compound, space group, case, theory, highest long-lived on-site d-electron moment in the paramagnetic (PM) phase [μB], maximum short-time (τ = 0) d-shell moment [μB], quasiparticle mass enhancement
VSn4, I-42m, under uniaxial strain of -1% in the [100] direction, PBEsol+DMFT, 0.883, 2.123, 1.629
Pt3Ni5, I-4m2, -, PBEsol+DMFT, 0.333, 1.060, 1.886
Cr5Ru3, Cmmm, -, PBEsol+DMFT, 0.359, 2.070, 1.316
MgPtNiIn, F-43m, pressure: 4 GPa, PBEsol+DMFT, 0.121, 0.917, 1.272